When anatase TiO₂ co-doped with 2 In and 1 W on Ti sites per 16 formula units (lowest arrangement found, stress-free, space group C2, the ideal anatase cell's axes a ≤ b) is calculated with r2SCAN+rVV10 (remark: not checked against measurements), the lattice constant a is 3.808 Å, the lattice constant b is 3.808 Å, the lattice constant c is 9.765 Å, the volume per formula unit is 35.40 Å³ and the largest deviation of a cell angle from 90° is 0.1 degrees.
When the recoil ejection of GeF from the surface of bare p(2×2) buckled-dimer (100) surface of germanium modified by adding 1.6 fluorine atoms per square nanometer (kick along the outward normal to the group GeF as a whole, which has 3 Ge-Ge bonds to the surface and whose Ge lies 1.68 Å below the highest atom, 1.28 nm² cell at 0 K) is calculated with PBEsol on r2SCAN geometries (remark: the same calculation in r2SCAN missed its lab check on differences between elements' cohesive energies), the frozen-atom removal energy (to take neutral GeF far away with every atom frozen) is 4.42 eV.
When the ligand-exchange pathway from Ti(C₂H₅)Cl₃ + Zn(C₂H₅)₂ to Ti(C₂H₅)₂Cl₂ + Zn(C₂H₅)Cl in the gas phase is calculated with transition-state theory with Eckart tunneling on r2SCAN-D4//ωB97X-D3(BJ) (remark: not checked against measurements; a lower saddle may exist; overstated, as the saddle lies below the reactants), the log10 of the rate constant in cm³ molecule⁻¹ s⁻¹ (100 °C, high-pressure limit) is -17.1, the log10 of the rate constant in cm³ molecule⁻¹ s⁻¹ (200 °C, high-pressure limit) is -17.0, the log10 of the rate constant in cm³ molecule⁻¹ s⁻¹ (300 °C, high-pressure limit) is -16.9 and the log10 of the rate constant in cm³ molecule⁻¹ s⁻¹ (400 °C, high-pressure limit) is -16.8.
We ran HSE06 on r2SCAN geometries on an O atom (bonded to 2 Ga and 1 Zn at 1.82 to 1.96 Å) in amorphous GaZnO_x (Ga/Zn = 2/1) (defect-free, quenched sample 6) (remark: such values missed their lab check; a learned potential made the glass) and found that its quadrupole coupling C_Q of ¹⁷O is 6.10 MHz.
When an F atom (bonded to C of the surface) of reacted XeF2 (split into Xe (with no bond to the surface), CH3F (with CH3 from the slab, with no bond to the surface) and F (on Si)) on Si(111), with one CH3 on each top Si atom (coverage 0.87 per nm²) is calculated with HSE06 ΔSCF on r2SCAN+rVV10 geometries (remark: not checked against measurements; other products may be lower), the core-level F 1s binding-energy shift (relative to F bonded to Xe in gaseous XeF2) is 0.09 eV.
When interstitial molecular O₂ in amorphous indium gallium oxide (In:Ga = 2:1) (at a site beside a void where it rests at charge 0 as a triplet O2 molecule, with O bonded to In at 2.33 Å, In at 2.52 Å, and O bonded to In at 2.64 Å, In at 2.65 Å, Fermi level at the conduction band minimum, against O2 gas) is calculated with HSE06 (relaxed in HSE06) (remark: a learned potential made the glass; not checked against measurements, and a related check on crystals missed; without dispersion; one site in one model), the formation energy (charge -1) is 1.08 eV and the formation energy (charge -2) is 0.26 eV.
When a C atom (in C2H5Ga; bonded to 2 H, C and Ga) of the adsorbed product of the step O-H* + O-GaEt2* → (O)2GaEt* + C2H6 (earlier: GaEt3 binds at O-H and loses Et as C2H6) on hydroxylated rutile SnO₂(110) (OH_t 4.7 nm⁻², OH_br 4.7 nm⁻²) (coverage 0.78 per nm²) is calculated with r2SCAN ΔSCF on r2SCAN+rVV10 geometries (remark: its lab check passed, but had no case like this; the product may have lower forms), the core-level C 1s binding energy (from the vacuum level of the adsorbate-free surface, calibrated to one measured line) is 289.09 eV.
We ran HSE06 on the F_N substitution in amorphous HfO₂ and amorphous SiO₂ stacked between TiN(001) electrodes with 1.7 more O atoms per nm² (in the electrode's outer plane at interface 1 (with the amorphous HfO2), at a site bonded to 5 Ti, 8.6×10¹³ per cm²) (remark: one site in one model) and found that its Bader charge of the F atom is -0.88 e.
When diffusion of the pair of substitutional Mn and a vacancy on Ru sites along the Σ5 (310)[001] symmetric tilt grain boundary in CsCl-type RuAl is calculated with PBEsol (remark: not checked against measurements; a path might leave an antisite behind), the migration barrier (along [1-30]) is 3.72 eV, the migration barrier in the easiest direction minus the bulk's is -1.22 eV and the migration barrier in the easiest direction minus the bulk's, plus the segregation energy is -2.25 eV.
We ran harmonic transition-state theory on r2SCAN+rVV10//rev-vdW-DF2 on the transfer of one iodine atom from AlI₃* to the surface, leaving AlI₂*, on Al/Rh-terminated RhAl(110) with Rh preadsorbed at an areal density of 15.8 nm⁻² (1.01 nm² cell) (remark: the same calculation in rev-vdW-DF2 missed its lab check on clean surfaces' barriers; the surface itself rearranges; a bond is so stretched that an adsorbate may be little more than its pieces; an adsorbed state may be short-lived; it may split as it lands; a ligand has nearly left the adsorbed molecule; may be too fast, as any rise to the separated fragments isn't counted) and found that its log10 of the forward rate constant in s⁻¹ (200 °C) is 8.7, its log10 of the forward rate constant in s⁻¹ (300 °C) is 9.3 and its log10 of the forward rate constant in s⁻¹ (400 °C) is 9.8.
We ran PBEsol on the band of the antisymmetric N-H stretch of weakly hydrogen-bonded NH2 bonded to Si (4 modes per cell) at the reacting site before the step Ru(chd)(CO)3 → Ru(chd)(CO)2* + CO (chd = 1,3-cyclohexadiene) on NH₂/NH-terminated β-Si₃N₄(0001) (6.0 NH₂ nm⁻², 6.0 NH nm⁻²) (1.5 nm² cell) (remark: not checked against measurements) and found that its infrared intensity (per cell, field normal to the surface) is 30 km/mol.
We ran harmonic transition-state theory on rev-vdW-DF2 on *SiH₄ + *Br → *SiH₃ + *HBr on tetragonal MoSi₂(112), Si-terminated, with 6.5 Br/nm² preadsorbed (1.24 nm² cell) (remark: this method missed its lab check on clean surfaces' barriers; the surface itself rearranges; the layer has a lower arrangement that the search missed; the layer rearranges into a higher form than its reference, and a lower one may exist) and found that its log10 of the forward rate constant in s⁻¹ (200 °C, per site at unit coverages) is -9.0, its log10 of the forward rate constant in s⁻¹ (300 °C, per site at unit coverages) is -5.3 and its log10 of the forward rate constant in s⁻¹ (400 °C, per site at unit coverages) is -2.7.
We ran r2SCAN on HSE06 geometries on a vacancy next to a vacancy in diamond (C) (charge -1, spin 1/2, about Cs symmetry, nucleus: C with 4 C at 1.53 to 1.55 Å, 3.88 Å from the atom with the most spin, mean of 2 alike) (remark: may be spin-contaminated; in a test radical the isotropic part was over 25% off the all-electron value) and found that its isotropic ¹³C hyperfine coupling a is -31.3 MHz and its axial ¹³C hyperfine coupling b (A∥ = a + 2b) is -4.18 MHz.
When the reaction Ti(N(CH3)2)2Cl2* + SiI3* → Ti(N(CH3)2)2Cl* + SiClI3* on Si/Ti-terminated C54-TiSi2(131) (axes a < b < c) is calculated with r2SCAN+rVV10//rev-vdW-DF2 (remark: the same calculation in rev-vdW-DF2 missed its lab check; close to its periodic image, so may depend on the cell's size; the barrier may be far too high, as the top wasn't joined to the reactant; no saddle, as the path falls straight to the products; a reactant or product has no intact minimum), the energy of the proposed path's top above the separately adsorbed reactants is 1.60 eV.
When Mg on Si's site next to Si on C's site in 4H-SiC (P63mc) (4H polytype, charge -1, spin 1/2, on the quasi-cubic site of C and the quasi-cubic site of Si, about C3v symmetry, nucleus: Mg with 4 C at 2.03 to 2.41 Å and 4 Si at 2.40 to 2.64 Å, part of the defect, 2.4 Å from the atom with the most spin) is calculated with r2SCAN on HSE06 geometries (remark: the isotropic part lacks core polarization), the isotropic ²⁵Mg hyperfine coupling a is 1.85 MHz and the axial ²⁵Mg hyperfine coupling b (A∥ = a + 2b) is -2.60 MHz.
When a free-standing (011) slab of polar orthorhombic (Pca21) ZrO₂ with 8 cation layers (polar axis c, with 1 × (F⁻ added on the positive face and O replaced by F on the negative face) per 38 Å² cell) is calculated with r2SCAN on r2SCAN+rVV10 geometries (remark: not checked against measurements; the bare film is only metastable), the energy change from the bare film (per pair of charges put on the faces, taking up HF and giving off H2O, negative if favorable) is -3.762 eV.